First-principles data

| crystal | symmetry | system | experiment | functional | remark | ΔE_f [eV/atom] |
|---|---|---|---|---|---|---|
| HfGeSn2O8 | I-4m2, #119 | - | - | DFT-r2SCAN | - | -1.92 |
| GaSe | P6_3/mmc, #194 | - | GaSe (phase not stated): formation enthalpy = -38 kcal/mol (298 K) | PET-MAD-S 1.6 (machine-learned potential) | - | -0.30 |
| In2Cu | C2/m, #12 | - | - | PET-OMAD-S (machine-learned potential) | - | 0.11 |
| Sn2Si6C7Ge | P3m1, #156 | - | - | DFT-PBE | - | 0.29 |
| Ni2GaSb | Pmn21 | - | - | DFT (LDA) | doubtful: it includes the strain energy of another functional's geometry | -0.23 |
| WMoNbZr3N6 | Cm, #8 | - | - | DFT-r2SCAN | - | -1.15 |
| Zr2TeSe3 | - | nanosheet | - | DFT-PBEsol | - | -1.20 |
| Be2CaGe2 | P4/nmm, #129 | - | - | DFT-PBE | - | -0.26 |
| Ga2TeSe | Cm | - | - | PET-OMat-S+D3(BJ) (machine-learned potential) | - | -0.42 |
| GeSi2C2Sn | P3m1, #156 | - | - | PET-MAD-S 1.6 (machine-learned potential) | - | 0.45 |
| NbTi2N3 | Immm, #71 | - | - | DFT-PBE | - | -1.47 |
| CdPd2La2 | P4/mbm, #127 | - | - | r2SCAN+rVV10 | doubtful: it includes the strain energy of another functional's geometry | -0.78 |
| Ga2V3Nb3 | R32, #155 | - | - | DFT-PBE | - | -0.15 |
| ZrHfSr2S2O4 | I4/m, #87 | - | - | DFT (LDA) | - | -3.02 |
| Al2Y2GeSi | Amm2, #38 | - | - | DFT-PBEsol | - | -0.71 |
| AlGaInN3 | P2_1, #4 | - | - | revPBE+D3(BJ) | doubtful: it includes the strain energy of another functional's geometry | -0.76 |